{"compound": "BaPr2MnS5", "space_group": "I4/mcm", "method": "r²SCAN", "spin polarisation of the current along its most favourable direction [%]": 0.0, "maximum altermagnetic spin splitting [eV]": 0.00, "average altermagnetic spin splitting [eV]": 0.000}
{"compound": "NaMn3O4", "space_group": "C2/m", "method": "PBEsol+DMFT at 600 K", "relative DMFT spectral weight of the magnetic ions at the poorer gap edge (taken as 0 for no gap or a gap set by a wide band) [%]": 0.0, "average long-lived magnetic moment of the Mn atoms from DMFT [μ_B]": 4.5}